DFT results

With HISS, we obtain for the (11-20) facet of TlNiGaF6 [P312] (5.2-Å-thick slab) a highest spin moment of any atom of 1.776 Bohr magnetons.